Computed values

At the LDA level, a 4-layer stack of GaSe in AbbA BaaB AbbA BaaB stacking (sites lettered from the bottom, anions in capitals) (remark: not checked against measurements) shows a theoretical bandgap energy of 1.2 eV.
According to LAK on r2SCAN geometries, an In atom (neighbours O at 2.18, 2.24, 2.28, 2.34, 2.39 and 2.54 Å; H at 1.82 Å; nearest metal In at 3.26 Å; 1.82 Å from the defect) at an O vacancy with one H 2.3 Å away (charge 0; as H on metal; the missing O was bonded to 3 In; the metals nearest to the vacant site are In at 1.9 Å, In at 2.1 Å, In at 2.2 Å, In at 2.9 Å and In at 3.3 Å) in indium zinc oxide (amorphous, 5 In per 1 Zn) (remark: not checked against measurements; a learned potential made the glass; it may ionize in a larger cell; the isotropic part lacks core polarization; this form is never the stable one in HSE06) has an isotropic hyperfine interaction with the indium-115 nucleus of 172 MHz, an A_min(¹¹⁵In) (hyperfine principal value of smallest magnitude) of 163 MHz, a ¹¹⁵In HFCC (intermediate-magnitude principal component) of 164 MHz and a ¹¹⁵In hyperfine coupling tensor principal component (largest in magnitude) of 189 MHz.
According to harmonic transition-state theory on RPBE//rev-vdW-DF2, the reaction Al(CH3)2Cl* → Al(CH3)Cl* + CH3* on Al/Sc-terminated Al3Sc(111) precovered with 16.4 Al per nm² (1.16 nm² cell) (remark: the surface itself rearranges; an adsorbed state may be short-lived; the saddle has no imaginary mode on a rigid slab; may be too fast, as any rise to the separated fragments isn't counted) has a log₁₀ of the forward rate constant k_f (s⁻¹) at 200 °C of 6.9, a log₁₀ of the forward rate constant k_f (s⁻¹) at 300 °C of 7.7 and a log₁₀ of the forward rate constant k_f (s⁻¹) at 400 °C of 8.3.
According to CCSD(T)//ωB97X-D3(BJ), Cl-atom loss on electron ionization of gaseous WCl2Br3 (products: WClBr3⁺ + Cl + 2 e⁻) (remark: not checked against measurements; some of this molecule's thresholds have a large triples correction) has a thermodynamic threshold (T = 0 K) of 10.54 eV.
According to r²SCAN, Mg at the position of one Hf atom in amorphous HfO2 between Ru(0001) electrodes (2.9 Å from the outermost atomic plane of the electrode at interface 1, coordinated by 5 O and 3 Ru, 10.5×10¹³ cm⁻²) (remark: one site in one model) has a Bader charge transfer from defect to electrode, in electrons gained by the electrode of -0.76, a nearest-neighbor distance of the Mg atom, to O of 2.010 Å and a Bader charge of the Mg atom of 1.76 e.
At the r2SCAN on HSE06 geometries level, a Mg-for-B substitution neighboring a C-for-N substitution (Mg_B–C_N) in B1 N1 [F-43m] (charge state -1, total spin 1/2, approximate point group C3v) shows a total boron spin population of 0.01 electrons, a total carbon spin population of 0.64 electrons, a total magnesium spin population of 0.09 electrons and a total nitrogen spin population of 0.26 electrons.
According to RPBE, Si [P6_3/mmc] (hexagonal-diamond structure, in shear on (0001) along [1-100], other stresses relaxed) (remark: not checked against measurements) has a critical engineering shear strain at the stress peak of 24.5 %.
At the optB88-vdW//rev-vdW-DF2 level, the elementary step Si3H8* → SiH3SiH2* + SiH3* over the Si termination of TaSi2(10-12) covered by an additional 11.8 Si atoms per nm² (lateral cell area: 1.53 nm²) (remark: the same calculation in rev-vdW-DF2 missed its lab check on clean surfaces' barriers; it binds differently on the clean surface; the clean surface's value is doubtful) shows an E_TS(covered) − E_TS(clean), both relative to the gas phase of 1.25 eV.
At the r²SCAN level, an O atom (bonded to 4 In; 3.43 Å from the defect) at an O vacancy with one H 3.2 Å away (charge -1; as H on metal; the missing O was bonded to 2 In, 1 Ga and 1 Zn; the metals nearest to the vacant site are Ga at 1.5 Å, In at 1.9 Å, In at 2.1 Å, Ga at 3.7 Å and In at 3.8 Å) in amorphous oxide with a metal composition of In:Ga:Zn = 4:1:1 (remark: not checked against measurements; a learned potential made the glass; it may ionize in a larger cell; metals trap two of the electrons, and in HSE06 such forms are almost never as stable as charge +1; includes a lasting rearrangement of the glass; without the cell's charged background, about 0.2 eV higher per unit of positive charge; with the core hole its sign may differ) shows an O 1s binding energy shift without final-state effects, relative to the O average in the defect-free film of 0.18 eV and a ΔE_B(O 1s, initial state) with respect to the same site in the defect-free cell of -0.15 eV.
According to DD-PBE0 on HSE06 geometries, Be in an interstitial position neighboring a Fe-for-Ga substitution (Be_i–Fe_Ga) in wurtzite GaN [P6_3mc] (charge +1, spin 2, about Cs symmetry, nucleus: Ga with 4 N at 1.92 to 1.96 Å, 3.23 Å from the atom with the most spin) has a ⁶⁹Ga nuclear quadrupole coupling eQV_zz/h of 5.09 MHz and a spin density integrated over the atom's Voronoi cell of 0.009 electrons.
At the r2SCAN ΔSCF level, Ge on Al's site next to Si on Al's site in wurtzite AlN [P63mc] (charge 0, atom: N with 3 Al at 1.87 to 1.88 Å and 1 Ge at 2.02 Å, 2.0 Å from the defect) (remark: such values missed their lab check) shows a N 1s core-electron binding energy shift (ΔCEBE) relative to the pristine lattice of -0.15 eV, a N 1s initial-state CLS vs. defect-free bulk of 0.23 eV and a final-state contribution to the N 1s core-level shift relative to the perfect crystal of -0.38 eV.
According to transition-state theory on HSE06-D3(BJ)//r2SCAN+rVV10 with a CCSD(T) cluster correction, the etch step (*N)2(*NH)SiH + HF(g) + HF(g) → (*N)2SiHF···*NH2 + HF(g) (HF adding across the Si-N back bond (to *NH), with a second HF as the proton's relay) on β-Si3N4(0001) at 6.0 Si-H/nm² plus 6.0 NH/nm² (1.50 nm² slab model) (remark: r2SCAN+rVV10 missed its lab check on barriers; the products lie above the transition state) has a log10 of the rate constant in s⁻¹ for reaction from the adsorbed state at 25 °C of -0.3, a log10 of the rate constant in s⁻¹ for reaction from the adsorbed state at 250 °C of 4.8 and a log10 of the rate constant in s⁻¹ for reaction from the adsorbed state at 600 °C of 7.5.